DFT results

At the r2SCAN+rVV10 level, the band of the rock of CH3 bonded to Si (the 3rd highest in wavenumber of 3 such; one mode per cell) at the reacting site after the step O-H* + SiMe3(NMe2) → O-SiMe3* + HNMe2 on α-quartz SiO2(0001) with 9.7 geminal SiOH/nm² (cell area 1.4 nm²) (remark: not checked against measurements; the product may have lower forms) shows an infrared intensity I_⊥ (per cell, field perpendicular to the surface plane) of 0.0 km/mol.

According to DFT (PBEsol), the band of the rock of CH3 bonded to Si (the 3rd highest in wavenumber of 3 such; one mode per cell) at the reacting site after the step SiMe3(NMe2) → SiMe3* + NMe2* on clean (-111) surface of HfO2 in the monoclinic phase (cell area 1.3 nm²) (remark: not checked against measurements; the product may have lower forms; rough, from few k-points) has a sum of the two in-plane components of the infrared intensity per cell of 0.5 km/mol.

According to DFT (PBEsol), the band of the antisymmetric deformation of CH3 bonded to Ga (2 modes per cell) at the reacting site after the step AlMe2* → AlMe* + Me* (earlier: AlMe3 monomer dissociates at its bond to Me) on bare a-InGaZnO4 (cell area 1.2 nm²) (remark: not checked against measurements; one small patch, and a learned potential made the glass; the product may have lower forms) has an infrared intensity I_⊥ (per cell, field perpendicular to the surface plane) of 0.9 km/mol.

At the DFT (PBEsol) level, the band of the antisymmetric deformation of CH3 bonded to N (mixed with the umbrella of CH3 bonded to N; the higher in wavenumber of 2 such; 2 modes per cell) at the reacting site before the step SiMe3* → SiMe2* + Me* (earlier: SiMe3(NMe2) dissociates at its bond to NMe2) on bare Ru(0001) (1.0 nm² cell) (remark: not checked against measurements) shows an infrared intensity I_⊥ (per cell, field perpendicular to the surface plane) of 2.2 km/mol.

According to r2SCAN+rVV10, the band of the antisymmetric stretch of H bonded to B and Si (mixed with the symmetric stretch of H bonded to B and Si; one mode per cell) at the reacting site after the step B2H6(g) → BH3* + BH3(g) (at the two atoms of one dimer (bare Si and bare Si)) on otherwise H-covered Si(001)-2×1 (2.4 nm² cell) (remark: not checked against measurements; the product may have lower forms) has an infrared intensity I_⊥ (per cell, field perpendicular to the surface plane) of 1.6 km/mol.

At the DFT (PBEsol) level, the band of the umbrella of CH3 bonded to three Rh (one mode per cell) at the reacting site after the step InMe3 → InMe2* + Me* on Rh(111) (clean) (cell area 1.0 nm²) (remark: not checked against measurements; the product may have lower forms) shows an infrared intensity I_⊥ (per cell, field perpendicular to the surface plane) of 9.2 km/mol.

At the DFT (PBEsol) level, the band of the bend of OH bonded to two Al (mixed with the rock of CH3 bonded to Si; the lower in wavenumber of 2 such; 6 modes per cell) at the reacting site before the step O-SiMe3* + TiCl4 → O-TiCl3* + SiMe3Cl (earlier: SiMe3(NMe2) binds at O-H and loses NMe2 as HNMe2) on hydroxyl-covered (0001) face of alpha-Al2O3 with 15.3 bridged OH groups/nm² (cell area 1.4 nm²) (remark: not checked against measurements) shows an infrared intensity I_⊥ (per cell, field perpendicular to the surface plane) of 59 km/mol.

According to r2SCAN+rVV10, the band of the antisymmetric C-H stretch of CH3 bonded to N (the 3rd highest in wavenumber of 3 such; one mode per cell) at the reacting site after the step N-H* + Hf(NMe2)4 → N-Hf(NMe2)3* + HNMe2 on (10-10)-oriented β-Si3N4 with 4.5 NH2 and 4.5 NH surface species per nm² (cell area 1.3 nm²) (remark: not checked against measurements; the product may have lower forms) has an infrared intensity I_⊥ (per cell, field perpendicular to the surface plane) of 17 km/mol.

At the rev-vdW-DF2 level, the band of the antisymmetric N-C stretch of CH3 bonded to N (mixed with the skeletal bend at Ga bonded to N and three O; one mode per cell) at the reacting site after the step SiMe3(NMe2) → SiMe3* + NMe2* on bare (010) facet of β-phase Ga2O3 (cell area 1.4 nm²) (remark: not checked against measurements; the product may have lower forms) shows an infrared intensity I_⊥ (per cell, field perpendicular to the surface plane) of 0.1 km/mol.

At the rev-vdW-DF2 level, the band of the wag of CH2 bonded to C and Ir (one mode per cell) at the reacting site after the step Pt(MeCp)Me3 → C9H15Pt* + H* (Pt(MeCp)Me3 dissociates at a C-H bond of the ring's methyl) on Ir(111) + 1/4 ML O (fcc hollows, 2×2) (cell area 1.0 nm²) (remark: not checked against measurements; the product may have lower forms) shows an infrared intensity I_⊥ (per cell, field perpendicular to the surface plane) of 0.2 km/mol.

According to DFT (PBEsol), the band of the bend of OH bonded to three La (one mode per cell) at the reacting site after the step O-H* + SiMe3(NMe2) → O-SiMe3* + HNMe2 on hydroxylated (0001) surface of hexagonal La2O3 with 10.0 OH groups per square nanometer (cell area 1.2 nm²) (remark: not checked against measurements; one of several forms of this termination; the product may have lower forms; rough, from few k-points) has a sum of the two in-plane components of the infrared intensity per cell of 150 km/mol.

According to rev-vdW-DF2, the band of the Mo-C stretch of CH3 bonded to Mo and Si (mixed with the skeletal bend at Si bonded to three C and three Mo; one mode per cell) at the reacting site before the step F* + SiMe3* → SiMe3F (earlier: SiMe3F dissociates at its bond to F) on Mo(110) (clean) (cell area 1.1 nm²) (remark: not checked against measurements) has an infrared intensity I_⊥ (per cell, field perpendicular to the surface plane) of 5.5 km/mol.

At the DFT (PBEsol) level, the band of the Ge-H stretch of GeH bonded to Ge and two Si (one mode per cell) at the reacting site before the step O-H* + MoO2Cl2 → O-MoO2Cl* + HCl on Si0.5Ge0.5(100), with OH on each dimer's Si and H on its Ge, on alternate sides of the row (1.2 nm² cell) (remark: not checked against measurements; one random arrangement of the alloy) shows an infrared intensity I_⊥ (per cell, field perpendicular to the surface plane) of 21 km/mol.

According to r2SCAN+rVV10, the band of the P-H stretch of PH bonded to Ga, In and P (one mode per cell) at the reacting site before the step PH3(g) + H* → PH2* + H2(g) (at a surface P atom; with one H on each dimer) on H-covered In0.5Ga0.5P(001)-2×2 (1.3 nm² cell) (remark: not checked against measurements) has an infrared intensity I_⊥ (per cell, field perpendicular to the surface plane) of 1.8 km/mol.